| Crystal | Space group | Case | Functional | Remark | Result |
|---|---|---|---|---|---|
| TiAlN2 | R-3m | (11-20) surface, 5.8 Å film | r²SCAN | - | vacuum work function 4.06 eV |
| TiCr2Pt9 | P4/mmm | Fe substituting for Cr, 1 in 8 | r²SCAN | - | electronic DOS in a window of about ±0.4 eV centered on the Fermi energy 0.830 states/eV per atom; spin polarization near the Fermi level 40.27 %; cell spin magnetic moment 26.5 μ_B; maximum local spin moment 3.629 μ_B |
| cubic LiPdScSn | F-43m, No. 216 | neutral scandium monovacancy (V_Sc), 32-atom simulation cell, with respect to the elemental phases | MACE-MPA-0 (machine-learned potential) | - | E_f 1.17 eV |
| monoclinic BCa3Ir2 | C2/c, No. 15 | (100) surface, t_film = 4.5 Å | GGA-PBEsol | - | computed bandgap 0.00 eV |
| monoclinic MoS10Sn4 | C2/m, No. 12 | free-standing 2D crystal, 1L | HSE | doubtful: it includes the strain energy of another functional's geometry | ΔHf -0.43 eV per atom |
| hexagonal CuGeNi6 | P-6m2, No. 187 | platinum atom occupying a nickel lattice site (Pt_Ni) (site 1 of 2), 1 out of 18 | rVV10 | doubtful: it includes the strain energy of another functional's geometry | substitution energy 0.00 eV |
| monoclinic AgAlCdTe3 | Cm, No. 8 | tin atom occupying an aluminum lattice site (Sn_Al), 1 out of 6 | HSE | - | substitution energy 1.53 eV |
| Au4In3Pd2 | - | film with its surfaces parallel to the (001) planes, ca. 8 Å thick, in the ordered crystal's own setting, outermost In sites occupied by Sn | GGA-PBEsol | - | vacuum work function 4.67 eV |
| Fe3Pt | - | (100) film, about 7 Å thick, with Mn for the outermost Fe | GGA-PBEsol | - | electronic DOS in a window of about ±0.2 eV centered on the Fermi energy 0.912 states/eV per atom; spin polarization near the Fermi level -27.69 %; maximum local spin moment 3.861 μ_B |
| monoclinic Cl4F2Rb2V | C2/m, No. 12 | - | CHGNet 0.3.0+D3(BJ) (machine-learned potential) | - | isotropic shear modulus μ (Hill approximation) 5.79 GPa; VRH-averaged elastic modulus E 15.38 GPa; Poisson's ratio (Hill) 0.328; polycrystalline P-wave velocity 2.753 km/s; transverse acoustic velocity vT in polycrystalline form 1.394 km/s; θD from the mean sound velocity 159.4 K |
| Sn4PtS9Se | Cm | sheet, 1 layer | HSE06+D3(BJ) | doubtful | CBM depth below vacuum 4.66 eV |
| RbH₃O₂ | Cmc2₁, orthorhombic | substitutional K on the Rb site, 1 in 6 | PET-MAD-S 1.6 (machine-learned potential) | - | substitution energy -0.03 eV |
| HfS2Se4Sn2 | - | free-standing 2D crystal | r²SCAN | - | cell parameter a 3.761 Å; length of lattice vector b 19.66 Å; thickness excluding van der Waals radii 3.196 Å |
| CsCl-type ruthenium monosilicide | - | antimony atom occupying a ruthenium lattice site (Sb_Ru), 1 out of 16 | r²SCAN | - | electronic DOS in a window of about ±0.4 eV centered on the Fermi energy 0.271 states/eV per atom |
| monoclinic AuCaNSr | P21/m, No. 11 | lead atom occupying a calcium lattice site (Pb_Ca), 1 out of 8 | r²SCAN+rVV10 | doubtful: the moment doesn't fit the electron count, so bands are partly filled on this k-mesh | cell spin magnetic moment 0.911 μ_B; maximum local spin moment 0.323 μ_B |
| trigonal MoRu6W | P-3m1, No. 164 | (10-10) surface, t_film = 9.4 Å | HSEsol | doubtful: it includes the strain energy of another functional's geometry | surface energy 3.37 J/m2 |